DFT results

formula	space group	case	functional	surface energy [J/m²]
trigonal ordered Ga0.25Al0.75P0.5As0.5(11-20)	P3m1	5.9 Å thick film	PET-MAD-S 1.6 (machine-learned potential)	0.84